DFT results

r²SCAN+rVV10 gives orthorhombic hafnium molybdate (HfMo2O8) (space group Pmn21, #31) a mass density of 4.25 g/cc, an E_compound − E_competing phases of 38 meV atom⁻¹ and a cohesive energy of the solid of 6.31 eV/atom. r2SCAN meta-GGA predicts that cubic LiZr3TaN6 (space group Ia-3, #206) has a mass density of 6.93 g/cc, an E_compound − E_competing phases of 220 meV atom⁻¹ and a cohesive energy of the solid of 6.43 eV/atom. r2SCAN meta-GGA predicts that tetragonal La4Si2O7S3 (space group I41/amd, #141) has a mass density of 5.10 g/cc, an E_compound − E_competing phases of -34 meV atom⁻¹ and a cohesive energy of the solid of 6.58 eV/atom. As measured, it has a density of 5.18 g/cm³ (tetragonal, single crystal, calculated from X-ray cell). r²SCAN+rVV10 predicts that trigonal Nb3TeI3Cl4 (space group P3m1, #156) has a mass density of 4.96 g/cc, an E_compound − E_competing phases of 84 meV atom⁻¹ and a cohesive energy of the solid of 4.04 eV/atom. r²SCAN+rVV10 predicts that orthorhombic KPbBi (space group Pnma, #62) has a mass density of 6.42 g/cc, an E_compound − E_competing phases of 61 meV atom⁻¹ and a cohesive energy of the solid of 2.49 eV/atom. r2SCAN meta-GGA predicts that tetragonal ordered PtHg0.2Zn0.8 (space group P4/mmm, #123) has a mass density of 16.09 g/cc, an E_compound − E_competing phases of 26 meV atom⁻¹, a cohesive energy of the solid of 3.96 eV/atom and an electronic DOS g(EF) of 0.23 per eV per atom. r2SCAN meta-GGA gives hexagonal perovskite barium nickelate a mass density of 6.13 g/cc, an E_compound − E_competing phases of -106 meV atom⁻¹ and a cohesive energy of the solid of 5.00 eV/atom. r2SCAN meta-GGA gives tetragonal Co3GeSi5 (space group P4/nmm, #129) a mass density of 5.61 g/cc, an E_compound − E_competing phases of 48 meV atom⁻¹, a cohesive energy of the solid of 4.91 eV/atom and an electronic DOS g(EF) of 0.38 per eV per atom.